Simulation summary

r²SCAN+rVV10 predicts that TiNI (P4/nmm) has a density of 4.49 g/cm³, a cohesive energy of 5.07 eV/atom and a states at Fermi level of 0.129 per eV per atom.
r2SCAN predicts that RbCuTe2Se2 (No. 19) has a volume of 31 Å³/atom.
r2SCAN gives the (110) surface of ZnInGaGeN4 (I-4) (remark: may be polar) a surface energy of 1.9 J/m2.
r²SCAN+rVV10 predicts that YZr4N4 (I4/m) has a width of the hyperbolic range of photon energy of 0.00 eV, a chroma C* of 11, a lightness L* of 83, a redness a* of -5, a yellowness b* of 10 and a least plasma energy over polarisations of 3.77 eV.